Calculated properties

HSE06 hybrid DFT run on wurtzite GaN (P63mc), Fe on Ga's site next to interstitial N, charge 0, spin 2, about Cs symmetry finished: total spin population on the Fe atoms = 3.55 electrons, total spin population on the Ga atoms = 0.06 electrons, total spin population on the N atoms = 0.39 electrons